First-principles data

At the PBEsol+DMFT level, monoclinic CoPt₇Ge₂ [Cm] shows a largest persistent d-electron local moment in the paramagnet of 1.548 μB, a largest instantaneous d-shell magnetic moment of 1.812 μB and a mass enhancement factor of 3.429.
At the PET-OMAD-S (machine-learned potential) level, tetragonal RuPdAl₂ [P4/mmm] (remark: doubtful: the cell and its end members may not have kept one structure) shows a ΔE_mix vs. Pm3̄m PdAl and Pm3̄m RuAl of -83.01 meV atom⁻¹.
According to r²SCAN+D4, triclinic CuPS₄ [P1̄] has an E_form of -0.28 eV/atom.
According to HSE06, rhombohedral ordered In₀.₂Ga₀.₈P₀.₆As₀.₄ [R3m] (under uniaxial strain of +1.5% in the [112̄0] direction, other dimensions fixed) has a lowest zone-centre optic mode frequency (negative when imaginary) of 46.28 cm^-1.
At the HSE12 level, tetragonal ScPtPd₂ [P4/mmm] (P = 10 GPa) shows a lowest zone-centre optic mode frequency (negative when imaginary) of 138.8 cm^-1.
According to PBEsol, MgCdSeTe [R3m] (at 3 GPa) has an atomic volume of 28.5 Å^3/atom.
According to MACE-MPA-0 (machine-learned potential), cubic Na₃AuO [Pm3̄m] (ε_biax = +1% in the (001) plane) has an atomic volume of 20.8 Å^3/atom.
According to optPBE-vdW, tetragonal ordered RbMgAs₀.₅Sb₀.₅ [P4mm] (remark: without LO-TO splitting) has a highest Γ-point phonon frequency of 267 cm^-1.